DFT results

Q: What does HSE06 on r²SCAN geometries give for a hydroxyl's O at interstitial H (charge -1; with two electrons trapped on metals) in amorphous gallium zinc oxide with an atomic Ga:Zn ratio of 2:1 (remark: such values missed their lab check; a learned potential made the glass; some sites may ionize in a larger cell; some sites aren't minima in HSE06; most sites include a lasting rearrangement of the glass)?
A: The size of the quadrupole coupling C_Q of ¹⁷O (mean over 34 sites) is 5.89 MHz, the size of the quadrupole coupling C_Q of ¹⁷O (lowest of 34 sites) is 2.81 MHz, the size of the quadrupole coupling C_Q of ¹⁷O (highest of 34 sites) is 7.72 MHz, the scatter (1σ) of the size of the quadrupole coupling C_Q of ¹⁷O (over 34 sites) is 1.18 MHz, the size of the quadrupole coupling C_Q of ¹⁷O (mean over the 9 sites where it's bonded to 2 Ga) is 6.62 MHz and the size of the quadrupole coupling C_Q of ¹⁷O (mean over the 7 sites where it's bonded to 1 Ga and 1 Zn) is 6.59 MHz.